We ran MACE-MPA-0 (machine-learned potential) on Al1 Ir1 Mg1 Rh1 in F-43m and found that its aggregate compressional wave velocity V_P is 5.462 km/s, its polycrystalline transverse sound velocity is 3.075 km/s and its Debye characteristic temperature from elastic data is 419.4 K.
We ran PBEsol on Br3 F1 K2 V1 in Immm (remark: not the ground state) and found that its aggregate compressional wave velocity V_P is 3.450 km/s, its polycrystalline transverse sound velocity is 1.699 km/s and its Debye characteristic temperature from elastic data is 192.5 K.
We ran PET-OMAD-S (machine-learned potential) on C4 Hf1 V3 in Pm-3m and found that its aggregate compressional wave velocity V_P is 7.881 km/s, its polycrystalline transverse sound velocity is 4.543 km/s and its Debye characteristic temperature from elastic data is 704.3 K.
When N1 Nd3 Si1 in Pm-3m is calculated with MACE-MPA-0 (machine-learned potential), the aggregate compressional wave velocity V_P is 4.633 km/s, the polycrystalline transverse sound velocity is 2.510 km/s and the Debye characteristic temperature from elastic data is 291.3 K.